Simulation summary

P42/mnm FeF2(110) on Pmn21 Cu2CdSiS4(110) by r²SCAN+rVV10 → work of separation (WoS) 0.563 J m-2, shortest interatomic distance across the interface 2.10 Å, potential step due to the interface dipole -0.180 eV
gupeiite (Fe₃Si), (210) facet by r2SCAN → E_vac − EF 4.34 eV
Bi₂Te₂Se/molybdenum diselenide vdW heterojunction by r²SCAN+rVV10 with HSE06 band edges → conduction-band offset (Bi₂Te₂Se minus MoSe₂) -1.16 eV
trigonal Ho₂O₂Se(0001)/tetragonal copper aluminum diselenide (101) interface by r²SCAN+rVV10 → work of separation (WoS) 1.08 J m-2, shortest interatomic distance across the interface 1.74 Å, potential step due to the interface dipole -1.51 eV
fcc palladium(111)/hexagonal barium nickelate (10-10) interface by r²SCAN+rVV10 → shortest interatomic distance across the interface 2.11 Å, potential step due to the interface dipole 2.39 eV
RuTi on a-ZrO₂ by r2SCAN (remark: a learned potential made the glass; this method failed a lab check: effective work function on HfO₂) → effective work function 3.89 eV
dinickel silicide–AlGaAs₂(110) interface by r²SCAN with HSE06 band edges (remark: this method failed a lab check: a barrier's change between two contacts on one III–V crystal; this method failed a lab check: a barrier's change between two nitrides or other such compounds on Si or Ge) → n-type SBH 0.831 eV, p-type SBH 0.908 eV
trigonal zirconium ditelluride (0001)/fcc copper(111) interface by r²SCAN+rVV10 → work of separation (WoS) 1.14 J m-2, shortest interatomic distance across the interface 2.53 Å, work function of ZrTe₂ minus that of Cu -0.00830 eV
two-layer Mn(OH)₂ by r²SCAN+rVV10 → reversible work of separation per unit interface area 0.578 J m-2, interlayer shear force constant per unit area 58.3 GPa/nm, vertical separation Δz from the lower layer's top atom to the upper layer's bottom atom 0.523 Å
bilayer Au2S by r²SCAN+rVV10 → normal interface stiffness (Knn) 69.3 GPa/nm, interlayer shear force constant per unit area 6.56 GPa/nm, vertical separation Δz from the lower layer's top atom to the upper layer's bottom atom 1.62 Å
rhombohedral Pt₂Te₃(0001)/orthorhombic barium germanate (001) interface by r²SCAN+rVV10 (remark: this method failed a lab check: work of separation) → work of separation (WoS) 0.341 J m-2
barium oxide (110) covered by cobalt(0001) by r²SCAN+rVV10 with HSE06 band edges → n-type SBH 0.242 eV